Simulation summary

formula & method & remark & result \\
\hline
amorphous zinc gallium germanium oxide (Zn$_{0.55}$Ga$_{0.36}$Ge$_{0.09}$O$_{1.27}$) & r²SCAN & a learned potential made the glass & static relative permittivity 11.8 \\
amorphous Si70Al24La6 oxynitride with 16% N & r²SCAN & a learned potential made the glass & per-atom formation energy -2.668 eV per atom \\
a-Se-As-In (27 at.% As and 8 at.% In, balance Se) & r2SCAN with HSE06's shift & a learned potential made the glass; this method failed a lab check: Tauc gap, between like materials & calculated optical band gap E$_{g}$ from the Tauc plot 1.53 eV \\
a-Hf-Al-Ta-O (cation ratio Hf:Al:Ta = 51:37:12) & r²SCAN & a learned potential made the glass & static relative permittivity 15.3 \\
a-SiC$_{0.093}$N$_{0.759}$ (2.751 g/cc) & r²SCAN & a learned potential made the glass & static relative permittivity 10.7 \\
amorphous indium tin tungsten oxide (In$_{0.59}$Sn$_{0.22}$W$_{0.19}$O$_{1.895}$) & r2SCAN+rVV10 & a learned potential made the glass & mass density 7.005 g/cc; E-modulus 108 GPa; avg. CN of cations 5.74; mean bond length ⟨d⟩ 2.089 Å; energy of formation ΔE$_{f}$ -1.90 eV per atom \\
amorphous Si oxynitride with 39% N & r2SCAN+rVV10 & a learned potential made the glass & mass density 2.713 g/cc; E-modulus 147 GPa; avg. CN of cations 4.00; mean bond length ⟨d⟩ 1.679 Å; energy of formation ΔE$_{f}$ -2.11 eV per atom \\
a-Sb-Te-Sn-Se (29 at.% Te, 6 at.% Sn and 5 at.% Se, balance Sb) & r2SCAN with HSE06's shift & a learned potential made the glass & optical constant n at 1550 nm 5.877 \\
amorphous aluminum zirconium titanium oxide (Al$_{0.63}$Zr$_{0.22}$Ti$_{0.15}$O$_{1.685}$) & r2SCAN+rVV10 & a learned potential made the glass & mass density 3.955 g/cc; E-modulus 153 GPa; avg. CN of cations 5.33; mean bond length ⟨d⟩ 1.924 Å; energy of formation ΔE$_{f}$ -3.33 eV per atom \\
amorphous tantalum zinc lanthanum oxide (Ta$_{0.51}$Zn$_{0.38}$La$_{0.11}$O$_{1.82}$) & r2SCAN with HSE06's shift & a learned potential made the glass & calculated optical band gap E$_{g}$ from the Tauc plot 4.85 eV; optical constant n at 633 nm 2.063 \\
amorphous silicon aluminum oxide (Si$_{0.74}$Al$_{0.26}$O$_{1.87}$) & a learned potential & - & mass density 2.301 g/cc; total atomic number density 68.91 atoms/nm³; cation coordination number (average) 4.033 \\
amorphous Ta72W20Ti8 oxide & r²SCAN & a learned potential made the glass & static relative permittivity 18.9 \\